DFT results

r2SCAN+rVV10 predicts that a top La atom (originally bonded to 6 O) carrying 3 Cl and 2 CO (the surface has 3 H on its O atoms) on clean hexagonal La2O3(0001) surface (A = 1.20 nm² per surface cell) (remark: a state may be metastable) has a Bader charge of the La atom of 2.12 e, an overall QTAIM (Bader) charge of the ligands of -2.34 e, an outward shift of the La atom of 1.40 angstrom, a shortest bond length between the La atom and the surface of 2.32 angstrom and a N_b(La–surface), remaining of 3.